{"formula": "RuAl", "sg": "Pm-3m", "case": "F_{i} migration", "xc": "RPBE on rescaled r²SCAN geometries", "remark": "not checked against measurements", "migration energy for three-dimensional diffusion excluding zero-point energy [eV]": 0.12, "3D diffusion barrier with r2SCAN zero-point correction [eV]": 0.11}
{"formula": "LuPd2Si2", "sg": "I4/mmm", "xc": "r²SCAN + SOC + Boltzmann transport", "remark": "the same calculation in r2SCAN missed its lab check", "electron mean free path in the a direction at 295 K, as the ρλ product over the electron-phonon resistivity [nm]": 6.37, "electron mean free path λ along c at 295 K, from the ρλ product and the phonon-limited resistivity [nm]": 7.85, "current-weighted electron MFP along a at 295 K [nm]": 7.35, "current-weighted electron mean free path along the c axis at 295 K [nm]": 8.46}
{"formula": "gaseous Ni(CO)2(NH3)⁺", "case": "doublet, cation of: amminedicarbonylnickel", "xc": "ωB97X-D3(BJ)", "max Hirshfeld ρ_spin on one CO ligand": 0.03, "net Hirshfeld spin of the NH3 fragment": 0.02}
{"formula": "HfN", "sg": "Fm-3m", "case": "Li migration by the vacancy mechanism, on Hf's site, paired with a vacancy of Hf, rich limits set by the pure elements or spontaneous vacancies, ignoring other compounds", "xc": "PBEsol on r²SCAN geometries", "remark": "the same calculation in r2SCAN missed its lab check; diffusion in real samples may be far faster", "activation energy of diffusion with equilibrium vacancies, Hf-rich [eV]": 5.65, "activation energy of diffusion with equilibrium vacancies, N-rich [eV]": 3.76}
{"formula": "clean Cu(111)", "case": "reacted SnI4 (split into I2Sn (on Cu) and 2 × I (on Cu)), surface coverage 1.14 nm⁻²", "xc": "r²SCAN on r²SCAN+rVV10 geometries", "remark": "other products may be lower", "adsorbate-modified work function [eV]": 4.47}
{"formula": "gas-phase reaction [SiF2]2 → 2 SiF2", "xc": "ωB97M(2)//PBE0-D3(BJ)", "remark": "not checked against measurements", "Δ_dissH(298 K) [kJ mol⁻¹]": -4.4}
{"formula": "Si(100)-(2×1):Cl with one Cl per dimer atom", "case": "full inhibitor layer of butanethiol (bound by BuSH + Cl* → C4H9S* + HCl), 1.18 nm² surface unit cell, packing density 6.8 molecules/nm²", "xc": "rev-vdW-DF2//r²SCAN+rVV10", "remark": "r2SCAN+rVV10 missed its lab check on layers' densities and losses; the full layer is unfavourable at 200 °C and 100 Pa; this layer may not form", "mean ΔE_rxn per molecule [eV]": 0.16, "reaction energy for returning the most weakly bound molecule to the layer [eV]": 0.13}
{"formula": "wurtzite Al0.83Sc0.17N with Lu on 8.33% of the cation sites", "case": "stress-free, one quasi-random Al36Sc8Lu4N48 cell", "xc": "r²SCAN+rVV10", "remark": "not checked against measurements", "a-axis lattice parameter [angstrom]": 3.235, "lattice constant c [angstrom]": 5.021}
{"formula": "quartz (SiO2)", "sg": "P3221", "case": "C interstitial defect, atoms exchanged with reservoirs of the pure elements", "xc": "r²SCAN with HSE06 band edges", "remark": "a lower state may be missing; not checked against measurements", "defect formation energy E^f for a mid-gap Fermi level [eV]": 4.91, "most stable charge state with the Fermi level at midgap [e]": 0.00}
{"formula": "the gas-phase protolysis TiCl4 + CH3OH → Ti(CH3O)Cl3 + HCl", "xc": "transition-state theory with Eckart tunneling on ωB97M-V//ωB97X-D3(BJ)", "remark": "this method missed its lab check on rates", "log10 per-collision reaction probability (HPL, 100 °C)": -7.0, "log10 per-collision reaction probability (HPL, 200 °C)": -6.5, "log10 per-collision reaction probability (HPL, 300 °C)": -6.1, "log10 per-collision reaction probability (HPL, 400 °C)": -5.8}
{"formula": "gaseous TiMe2", "case": "name: dimethyltitanium", "xc": "binary-encounter-Bethe (BEB) theory on Hartree-Fock orbitals with an ωB97M-V threshold", "remark": "not checked against measurements; Hartree-Fock's electronic state may differ from DFT's", "Maxwell-averaged electron ionisation rate coefficient ⟨σv⟩ at Te = 2 eV [m³/s]": 6.9e-16, "Maxwell-averaged electron ionisation rate coefficient ⟨σv⟩ at Te = 3 eV [m³/s]": 3.9e-15, "Maxwell-averaged electron ionisation rate coefficient ⟨σv⟩ at Te = 5 eV [m³/s]": 2e-14, "Maxwell-averaged electron ionisation rate coefficient ⟨σv⟩ at Te = 10 eV [m³/s]": 8.7e-14}
{"formula": "clean TiN(100)", "case": "reaction [C5H7O2]* + Ru(EtCp)(dmpd) → dmpd* + [C5H7O2]Ru(EtCp)* (Ru(EtCp)(dmpd) = (2,4-dimethylpentadienyl)(ethylcyclopentadienyl)ruthenium) at a full inhibitor layer of acetylacetone (enol) (bound by Hacac → C5H7O2* + ½ H2; 3.4 per nm²), less one molecule per cell,, in-plane cell area 1.78 nm²", "xc": "optB88-vdW//r²SCAN+rVV10", "remark": "not checked against measurements; a structure isn't fully relaxed; from a constrained structure, not a true saddle; its electronic state is in doubt", "Ea from the adsorbed state [eV]": 5.28}
{"formula": "amorphous In-Ga-Zn oxide (In:Ga:Zn = 1:1:2)", "case": "In atom (bonded to 5 O; 3.66 Å from the defect) at interstitial H (charge +1; as a hydroxyl; nearest metals Ga at 2.3 Å, Zn at 2.4 Å, Zn at 2.5 Å, Zn at 2.6 Å and In at 3.1 Å)", "xc": "LAK on r²SCAN geometries", "remark": "such values missed their lab check, which had only other elements; a learned potential made the glass; the sign means little, as η is near 1", "quadrupole coupling constant C_Q of ¹¹⁵In [MHz]": 84}
{"formula": "bare Pt(111)", "case": "MoO2Cl2 adsorbed on a full inhibitor layer of trimethoxy(propyl)silane (bound by Si(nPr)(OMe)3 → SiC6H15O3* + ½ H2; 1.8 per nm²), less one molecule per cell,, 1.67 nm² cell, gas at 10 Pa", "xc": "transition-state theory on optB88-vdW//r²SCAN+rVV10", "remark": "not checked against measurements; with estimated vibrations", "common logarithm of the fraction of sites occupied by the intact molecule at equilibrium at 400 °C, disregarding reactions": -2.1}
{"formula": "gaseous AlHEt", "case": "name: ethylhydridoaluminium", "xc": "ωB97M-V//ωB97X-D3(BJ)", "ionization energy (adiabatic) [eV]": 6.38}
{"formula": "clean Ru(0001)", "case": "reaction HfCp(NMe2)3 → C11H22HfN3* + H* (by C-H scission; HfCp(NMe2)3 = (cyclopentadienyl)tris(dimethylamido)hafnium) at a full inhibitor layer of trimethylamine (bound by NMe3 → C3H8N* + ½ H2; 3.2 per nm²), less one molecule per cell,, in-plane cell area 1.57 nm²", "xc": "optB88-vdW//r²SCAN+rVV10", "remark": "not checked against measurements", "saddle-point energy relative to the isolated reactants [eV]": -0.52, "Ea from the adsorbed state [eV]": 0.67, "ΔETS, inhibited minus uninhibited surface, each at its best site [eV]": 1.66, "final-state energy with products adsorbed, relative to reactants at infinite separation [eV]": -1.10}